DFT results

compound, case, method, remark, result
[Bi(H2O)8]³⁺(aq) + SO4²⁻(aq) ⇌ [Bi(SO4)(H2O)6]⁺(aq) + 2 H2O, "ligand, in any protonation state: sulfate", ωB97M-V/C-PCM//B3LYP-D4 with no outer waters, the same calculation in ωB97M-V/SMD missed its lab check, lg K for complex formation at 25 °C 22.0
[Ga(H2O)6]³⁺(aq) + F⁻(aq) ⇌ [GaF(H2O)5]²⁺(aq) + H2O, -, r2SCAN-D4/SMD//B3LYP-D4 with no outer waters, the same calculation in ωB97M-V/SMD missed its lab check; the method's mean absolute error on like measurements is 8.8 log units, lg K for complex formation at 25 °C 24.7
aqueous equilibrium [HfF4(H2O)2] + F⁻ ⇌ [HfF5(H2O)2]⁻, -, ωB97M-V/SMD//B3LYP-D4 with 12 explicit outer waters, this method missed its lab check; the method's mean absolute error on like measurements is 1.8 log units, lg K for complex formation at 25 °C 6.7; ΔrG⦵(25 °C) -38.4 kJ/mol
the aqueous equilibrium [VOF2(H2O)3] + F⁻ ⇌ [VOF3(H2O)]⁻ + 2 H2O, -, r2SCAN-D4/SMD//B3LYP-D4 with no outer waters, the same calculation in ωB97M-V/SMD missed its lab check; the method's mean absolute error on like measurements is 8.8 log units, lg K for complex formation at 25 °C 18.7
ligand substitution [Ni(H2O)6]²⁺ + C3H3N2⁻ ⇄ [Ni(C3H4N2)(OH)(H2O)4]⁺ + H2O in aqueous medium, "ligand, in any protonation state: pyrazole", r2SCAN-D4/SMD//B3LYP-D4 with no outer waters, the same calculation in ωB97M-V/SMD missed its lab check; the method's mean absolute error on like measurements is 8.8 log units, lg K for complex formation at 25 °C 14.5
complexation equilibrium [Ce(HO2)2(H2O)5]⁺ + HO2⁻ ⇄ [Ce(HO2)3(H2O)3] + 2 H2O in water, "ligand, in any protonation state: peroxide", ωB97M-V/C-PCM//B3LYP-D4 with no outer waters, the same calculation in ωB97M-V/SMD missed its lab check, lg K for complex formation at 25 °C 16.1
[Zn(C2H3O2)(H2O)5]⁺(aq) + C2H3O2⁻(aq) ⇌ [Zn(C2H3O2)2(H2O)4](aq) + H2O, "ligand, in any protonation state: acetate", DLPNO-CCSD(T)/CBS//B3LYP-D4 plus ωB97M-V/SMD solvation with no outer waters, the same calculation in ωB97M-V/SMD missed its lab check; the method's mean absolute error on like measurements is 9.5 log units, lg K for complex formation at 25 °C 5.5
CH2N5⁻ binding to [Ru(H2O)6]³⁺ in water (giving [Ru(CH3N5)(OH)(H2O)4]²⁺ + H2O), "ligand, in any protonation state: 5-aminotetrazolate", r2SCAN-D4/SMD//B3LYP-D4 with 12 explicit outer waters, the same calculation in ωB97M-V/SMD missed its lab check; the method's mean absolute error on like measurements is 1.9 log units, lg K for complex formation at 25 °C 14.3
formation of [AuBr2(H2O)2]⁺ from [AuBr(H2O)3]²⁺ and Br⁻ in water with loss of H2O, -, PBE0-D3(BJ)/SMD//B3LYP-D4 with 12 explicit outer waters, the same calculation in ωB97M-V/SMD missed its lab check; the method's mean absolute error on like measurements is 2.2 log units, lg K for complex formation at 25 °C 7.6
aqueous binding of C2H6O7P2²⁻ to [Ni(H2O)6]²⁺ yielding [Ni(C2H6O7P2)(H2O)4] + 2 H2O, "ligand, in any protonation state: 1-hydroxyethane-1,1-diphosphonate", PBE0-D3(BJ)/SMD//B3LYP-D4 with 12 explicit outer waters, the same calculation in ωB97M-V/SMD missed its lab check; the method's mean absolute error on like measurements is 2.2 log units, lg K for complex formation at 25 °C 10.4
aqueous equilibrium [Ga(H2O)6]³⁺ + C2H4O7P2⁴⁻ ⇌ [Ga(C2H5O7P2)(OH)(H2O)2]⁻ + 3 H2O, "ligand, in any protonation state: 1-hydroxyethane-1,1-diphosphonate", r2SCAN-D4/SMD//B3LYP-D4 with no outer waters, the same calculation in ωB97M-V/SMD missed its lab check; the method's mean absolute error on like measurements is 8.8 log units, lg K for complex formation at 25 °C 52.0
[Fe(H2O)6]³⁺(aq) + C4H4O5²⁻(aq) ⇌ [Fe(C4H4O5)(H2O)4]⁺(aq) + 2 H2O, "ligand, in any protonation state: L-malate", ωB97M-V/SMD//B3LYP-D4 with 12 explicit outer waters, this method missed its lab check; the method's mean absolute error on like measurements is 1.8 log units, lg K for complex formation at 25 °C 10.9; ΔrG⦵(25 °C) -62.1 kJ/mol
[Ni(H2O)6]²⁺ + C5H5N ⇌ [Ni(C5H5N)(H2O)5]²⁺ + H2O in water, "ligand, in any protonation state: pyridine", ωB97M-V/C-PCM//B3LYP-D4 with no outer waters, the same calculation in ωB97M-V/SMD missed its lab check, lg K for complex formation at 25 °C 4.1
reaction [Co(H2O)6]²⁺ + C4H2O4²⁻ ⇌ [Co(C4H2O4)(H2O)5] + H2O in aqueous solution, "ligand, in any protonation state: maleate", ωB97M-V/SMD//B3LYP-D4 with 12 explicit outer waters, this method missed its lab check; the method's mean absolute error on like measurements is 1.8 log units, lg K for complex formation at 25 °C 5.5; ΔrG⦵(25 °C) -31.2 kJ/mol
the aqueous equilibrium [VF(H2O)5]²⁺ + F⁻ ⇌ [VF2(H2O)4]⁺ + H2O, -, ωB97M-V/C-PCM//B3LYP-D4 with no outer waters, the same calculation in ωB97M-V/SMD missed its lab check, lg K for complex formation at 25 °C 26.3
the aqueous equilibrium [SiF5(H2O)]⁻ + F⁻ ⇌ [SiF6]²⁻ + H2O, -, PBE0-D3(BJ)/SMD//B3LYP-D4 with 12 explicit outer waters, the same calculation in ωB97M-V/SMD missed its lab check; the method's mean absolute error on like measurements is 2.2 log units, lg K for complex formation at 25 °C 0.0
[Ga(H2O)6]³⁺(aq) + C2H2O2S²⁻(aq) ⇌ [Ga(C2H2O2S)(H2O)4]⁺(aq) + 2 H2O, "ligand, in any protonation state: thioglycolate", r2SCAN-D4/SMD//B3LYP-D4 with 12 explicit outer waters, the same calculation in ωB97M-V/SMD missed its lab check; the method's mean absolute error on like measurements is 1.9 log units, lg K for complex formation at 25 °C 14.2
the aqueous equilibrium [Zn(H2O)6]²⁺ + C10H12N2O8⁴⁻ ⇌ [Zn(C10H12N2O8)]²⁻ + 6 H2O, "ligand, in any protonation state: ethylenediaminetetraacetate", ωB97M-V/C-PCM//B3LYP-D4 with no outer waters, the same calculation in ωB97M-V/SMD missed its lab check, lg K for complex formation at 25 °C 57.0
displacement of 2 H2O from [Cd(H2O)7]²⁺(aq) by C2H2N3⁻(aq) to form [Cd(C2H2N3)(H2O)5]⁺(aq), "ligand, in any protonation state: 1,2,4-triazole", LC-ωPBE-D3(BJ)/SMD//B3LYP-D4 with no outer waters, the same calculation in ωB97M-V/SMD missed its lab check; the method's mean absolute error on like measurements is 8.8 log units, lg K for complex formation at 25 °C 11.7
displacement of 2 H2O from [Cu(H2O)6]²⁺(aq) by C3H3N2⁻(aq) to form [Cu(C3H4N2)(OH)(H2O)3]⁺(aq), "ligand, in any protonation state: imidazole", PBE0-D3(BJ)/SMD//B3LYP-D4 with 12 explicit outer waters, the same calculation in ωB97M-V/SMD missed its lab check; the method's mean absolute error on like measurements is 2.2 log units, lg K for complex formation at 25 °C 16.1
C5H8NO2⁻ binding to [Ru(H2O)6]³⁺ in water to give [Ru(C5H8NO2)(H2O)4]²⁺ with release of 2 H2O, "ligand, in any protonation state: L-prolinate", PBE0-D3(BJ)/SMD//B3LYP-D4 with no outer waters, the same calculation in ωB97M-V/SMD missed its lab check; the method's mean absolute error on like measurements is 8.8 log units, lg K for complex formation at 25 °C 31.0
reaction [Ru(H2O)6]³⁺ + C3H4N2 ⇌ [Ru(C3H4N2)(H2O)5]³⁺ + H2O in aqueous solution, "ligand, in any protonation state: pyrazole", ωB97M-V/SMD//B3LYP-D4 with no outer waters, this method missed its lab check; the method's mean absolute error on like measurements is 8.1 log units, lg K for complex formation at 25 °C 9.7; ΔrG⦵(25 °C) -55.5 kJ/mol
the aqueous equilibrium [Ru(H2O)6]³⁺ + C7H3NO4²⁻ ⇌ [Ru(C7H3NO4)(H2O)3]⁺ + 3 H2O, "ligand, in any protonation state: dipicolinate", r2SCAN-D4/SMD//B3LYP-D4 with 12 explicit outer waters, the same calculation in ωB97M-V/SMD missed its lab check; the method's mean absolute error on like measurements is 1.9 log units; a structure keeps a stray imaginary mode, lg K for complex formation at 25 °C 22.5
coordination of the C6H5O7³⁻ ligand to [Zn(H2O)6]²⁺ that forms [Zn(C6H5O7)(H2O)3]⁻ and liberates 3 H2O under aqueous conditions, "ligand, in any protonation state: citrate", ωB97M-V/SMD//B3LYP-D4 with no outer waters, this method missed its lab check; the method's mean absolute error on like measurements is 8.1 log units, lg K for complex formation at 25 °C 19.4; ΔrG⦵(25 °C) -111.0 kJ/mol